We ran TASK on V$_{2}$MoO$_{8}$ (space group No. 35) and found that its directionally averaged hole effective mass (harmonic mean) is 1.993 m_0.
When InGaO$_{3}$ (space group No. 36) ((010) in-plane biaxial strain of -1%) is calculated with r2SCAN+D3(BJ), the directionally averaged hole effective mass (harmonic mean) is 1.456 m_0, the strain energy per atom is 2.158 meV/atom and the mean biaxial stress (tension positive) is -2.712 GPa.